formula & system & method & change in the cation's energy on relaxing from the neutral's geometry [eV] & change in the anion's energy on relaxing from the neutral's geometry [eV] \\
\hline
gaseous Mg(OH)(hfac) & name: (hexafluoroacetylacetonato)(hydroxo)magnesium & ωB97M-V//ωB97X-D3(BJ) & -0.43 & -0.50 \\